Computed values

DFT (r2SCAN) predicts that Y2AsO (Pmmn) has a minimum plasma energy over polarizations of 0.25 eV, an intermediate-to-maximum principal plasma frequency ratio of 0.63, an α_sol (flat surface) of 68 %, a daylight transmittance at a film thickness of 200 nm of 1 %, a plasmonic quality factor −ε1/ε2 at 555 nm of 0.00 and a reflectance R at λ = 555 nm of 27 %.
DFT (r2SCAN) gives the Ca-Ni-Sn compound Ca3NiSn3 (C2/m, No. 12) (wavelength: 633, thickness: 10) a minimum plasma energy over polarizations of 2.03 eV, an intermediate-to-maximum principal plasma frequency ratio of 0.55, a reflectance R at λ = 633 nm of 47 %, a plasmonic quality factor −ε1/ε2 at 633 nm of 0.00, a CIE 1976 lightness (L*) of 72 and a CIELAB red–green component of 2.
DFT (PBEsol) predicts that titanium sulfide (Ti2S) (Pnnm, No. 58) (wavelength: 633, thickness: 10) has a minimum plasma energy over polarizations of 1.89 eV, an intermediate-to-maximum principal plasma frequency ratio of 0.78, a reflectance R at λ = 633 nm of 56 %, a plasmonic quality factor −ε1/ε2 at 633 nm of 0.00, a CIE 1976 lightness (L*) of 79 and a CIELAB red–green component of 0.00.
r2SCAN+rVV10 gives silver magnesium selenide (AgMg3Se4) (Pm-3m, No. 221) a minimum plasma energy over polarizations of 3.29 eV, an intermediate-to-maximum principal plasma frequency ratio of 1, an α_sol (flat surface) of 70 %, a daylight transmittance at a film thickness of 10 nm of 85 %, a plasmonic quality factor −ε1/ε2 at 633 nm of 0.00 and a reflectance R at λ = 633 nm of 12 %.